DFT results

At the Meep, on r2SCAN level, trigonal TaNb3Ga2C2 [P3m1] (gap: HSE06, wavelength: 193, period: 100, width: 30, height: 150) shows a wire-grid extinction ratio at 193 nm of 24.6 dB and a wire-grid transmittance at 193 nm of 32 %.
At the Meep, on r2SCAN+U with the gap of HSE06 level, orthorhombic NaV2O4 [Pmmn] shows a wire-grid extinction ratio at 193 nm of 17.9 dB and a wire-grid transmittance at 193 nm of 40 %.
According to Meep, on r2SCAN+rVV10 with the gap of HSE06, tetragonal Ba5Sb3O [I4/mcm] has a wire-grid extinction ratio at 193 nm of 12.9 dB and a wire-grid transmittance at 193 nm of 25 %.
According to Meep, on r2SCAN+U with the gap of HSE06, tetragonal SrPrCoO4 [I4mm] has a wire-grid extinction ratio at 193 nm of 18.2 dB and a wire-grid transmittance at 193 nm of 35 %.
According to Meep, on r2SCAN, rhombohedral Sr2N [R-3m] has a wire-grid extinction ratio at 193 nm of 9.3 dB and a wire-grid transmittance at 193 nm of 31 %.
According to Meep, on r2SCAN with the gap of HSE06, G-La2Si2O7 [P2_1/c] has a wire-grid extinction ratio at 193 nm of -0.1 dB and a wire-grid transmittance at 193 nm of 96 %.
At the Meep, on r2SCAN level, monoclinic Fe8Co2Si [C2/m] shows a wire-grid extinction ratio at 193 nm of 15.0 dB and a wire-grid transmittance at 193 nm of 26 %.
According to Meep, on r2SCAN+U with the gap of HSE06, orthorhombic MnV2O5 [Cmcm] (gap: HSE06, wavelength: 193, period: 100, width: 30, height: 200) has a wire-grid extinction ratio at 193 nm of 45.5 dB and a wire-grid transmittance at 193 nm of 19 %.